crystal; system; theory; remark; Nd dopant solution energy vs. hexagonal Nd2O3 taken in and monoclinic HfO2 expelled [eV per Nd]; dopant-induced shift in the vacuum-level step ΔE_vac (dopant side minus far side) [eV]
unsupported 6-cation-layer (100) slab cleaved from ferroelectric o-HfO2 (Pca21); polar axis ∥ c, uncapped, 1×2 cell, Hf-site Nd doping in the surface cation plane, 2 Nd and 1 O vacancy per 51 Å²; PBEsol on r²SCAN+rVV10 geometries; "not checked against measurements; the doped film is only metastable; includes a lasting rearrangement of the host"; -0.234; -0.97